Relaxed structures from a DFT study of the gas-phase ligand exchange MoO(CH3)Cl3 + Al(CH3)3 → MoO(CH3)2Cl2 + Al(CH3)2Cl

They can include metastable forms and fragments. Learned potentials proposed many of the starting structures.

The products' complex (1 Al, 4 C, 3 Cl, 12 H, 1 Mo and 1 O atoms, singlet), relaxed in ωB97X-D3(BJ):
22
pbc="F F F"
Mo -0.164 -1.818 0.505
C 0.576 -3.04 -1.096
H 0.382 -2.512 -2.039
H -0.044 -3.948 -1.044
H 1.634 -3.307 -1.014
Cl -2.249 -2.394 -0.17
Cl -0.288 0.177 1.896
Cl -0.668 0.158 -1.384
O 0.259 -2.847 1.704
Al -0.729 1.734 0.174
C 1.82 -1.081 0
H 2.543 -1.794 0.421
H 1.987 -0.97 -1.076
H 1.948 -0.107 0.49
C 0.846 2.871 0.102
H 0.955 3.47 1.022
H 0.778 3.58 -0.742
H 1.775 2.294 -0.033
C -2.555 2.296 0.521
H -3.23 1.429 0.612
H -2.636 2.885 1.45
H -2.939 2.925 -0.3

The reactants' complex (1 Al, 4 C, 3 Cl, 12 H, 1 Mo and 1 O atoms, singlet), relaxed in ωB97X-D3(BJ):
22
pbc="F F F"
Mo -2.093 0.587 0.904
C -2.36 -1.269 1.944
H -3.248 -1.773 1.541
H -2.484 -1.059 3.013
H -1.466 -1.883 1.777
Cl -2.653 -0.667 -0.886
Cl -0.712 1.906 -0.458
Cl -0.781 1.06 2.679
O -3.485 1.353 1.266
Al 1.25 0.339 -0.872
C 0.965 0.149 -2.802
H 1.054 1.11 -3.337
H -0.028 -0.271 -3.035
H 1.712 -0.534 -3.244
C 0.755 -1.209 0.253
H 0.665 -1.019 1.334
H -0.106 -1.802 -0.091
H 1.632 -1.878 0.15
C 2.625 1.533 -0.148
H 2.446 1.772 0.915
H 2.686 2.488 -0.697
H 3.624 1.066 -0.206
